Calculated properties

According to r2SCAN, cubic NbV₂Al in Fm3̄m has a maximum on-site magnetic moment of 2.10 μB, a magnetisation μ0M of 0.00 T and an energetic preference for ferromagnetism over the lowest-lying alternative ordering of -367 meV per magnetic atom.

According to r2SCAN, trigonal Hf₃TaFe₈ in P3m1 has a net spin moment of 1.27 Bohr magnetons per atom.

According to PBE, hexagonal TmPt₂B in P6₂22 has a rigidity modulus of 52.6 GPa and a modulus of elasticity in tension of 143 GPa.

At the PBE level, triclinic Y₂Hf₄O₁₁ in P1̄ shows a volume of 12.4 Å³ per atom.

According to r2SCAN, triclinic CaF₂·5H₂O in P1 has a net spin moment of 0.00 Bohr magnetons per atom.

At the PBE level, ThCr2Si2-type HoIr₂Si₂ (remark: 4f moments left out) shows a net spin moment of 0.00 Bohr magnetons per atom.

According to the learned potential PET-OMATPES, at its own relaxed structure and not DFT's, tetragonal MnRuRhAs in P4/nmm has an equilibrium volume predicted by a machine-learned interatomic potential of 13.85 Å³ per atom, an E_f (MLIP energies, MLIP-relaxed geometries) of -0.355 eV per atom and an energy relative to competing phases from a machine-learning potential at its own optimized geometries of 84 meV per atom.

According to r2SCAN, rhombohedral Gd₂Fe₆Be₁₁ in R3̄m has a rigidity modulus of 72 GPa and a modulus of elasticity in tension of 177 GPa.

According to r2SCAN, a hexagonal Th₂Ru₃Ir₃B₄(101̄1) slab in P6/mmm has a γ_surf of 2.09 J/m^2.

At the HSE06 level, orthorhombic Y₃FeO₆ in Amm2 shows a calculated Eg of 4.01 eV.

According to r2SCAN, hexagonal CsPd₃Bi₅ in P6mm has an enthalpy of formation of -0.32 eV per atom.

According to PBE, monoclinic AlTaO₄ in C2 has a calculated density of 6.42 g/cm3, an E_compound − E_competing phases of 42 meV per atom and a cohesive energy per atom of 6.89 eV per atom. Experimentally, AlTaO4 (alumotantite, Pbcn) has a density of 7.47 g/cm³.

At the r²SCAN+rVV10 level, triclinic BaPb₂(PF₆)F₅ in P1̄ shows a net spin moment of 0.00 Bohr magnetons per atom.

At the PBE level, EuNi2P2 in I4/mmm shows a calculated density of 7.44 g/cm3, an E_compound − E_competing phases of -41 meV per atom, a cohesive energy per atom of 4.62 eV per atom and an electronic density of states at the Fermi level N(EF) of 0.69 per eV per atom. Measurements on EuNi2P2 (I4/mmm) find a density of 7.49 g/cm³ (ThCr2Si2 type, X-ray density, X-ray diffraction).

At the r2SCAN level, tetragonal SrLa₃Bi₃Te in P4/mmm shows a volume of 37.1 Å³ per atom.

According to r²SCAN+rVV10, tetragonal RbSn₂Br₅ in I4/mcm has a volume of 31.9 Å³ per atom.